Calculated properties

Within r2SCAN+SOC, ordered ZrMoSi0.25Ge0.75 (space group Pm, no. 6) (remark: doubtful: it includes the strain energy of another functional's geometry) is found to have a mixing enthalpy with respect to Pnma ZrMoSi and Pnma ZrMoGe of -0.901 meV/atom.